Simulation summary

- PbBaO3 (space group Imma), -0.5% strain applied along the [100] axis: r2SCAN meta-GGA (remark: doubtful: the gap is so narrow that the bands may be inverted) electron effective mass 0.53 m_e